DFT results

Formula, Symmetry, Case, Method, Remark, Result
pseudomorphic Si0.5Ge0.5/Si(001), -, "Ge atom (bonded to 1 H at 1.68 Å, 1 Si at 2.37 Å and 2 Ge at 2.40 to 2.41 Å; bonded to the added H; 7.5 Å into the Si0.5Ge0.5 from the other interface) at interstitial H (charge +1; 8.2 Å into the Si0.5Ge0.5 from the interface) in a stack", HSE06 ΔSCF, atoms' shifts narrowly missed their lab check; one small model of the interface, Ge 2p chemical shift relative to the same atom in the absence of the defect 0.97 eV
hexagonal La2O3, "P-3m1, trigonal", "substitutional Ge on the La site paired with substitutional N on the O site, charge +2, on the O site with 4 La at 2.37 to 2.45 Å, atom: Ge with 3 O at 1.79 to 1.81 Å and 1 N at 1.86 Å, part of the defect", r2SCAN ΔSCF, such values missed their lab check, Ge 2p XPS chemical shift vs. Ge on the La site (q = +1) -0.22 eV; initial-state Ge 2p binding-energy shift with respect to the Ge_La defect with charge +1 -0.01 eV; final-state screening term in ΔEB(Ge 2p) relative to Ge_La(q = +1) -0.21 eV
zinc-blende SiGe, F-43m, "Nb on Si's site, an ordered alloy, charge +1, atom: Ge with 3 Si at 2.47 Å and 1 Nb at 2.82 Å, 2.8 Å from the defect", PBEsol ΔSCF on r2SCAN geometries, such values missed their lab check; one k-point can split like atoms by about 0.3 eV, ΔEB(Ge 2p) relative to the perfect crystal 0.06 eV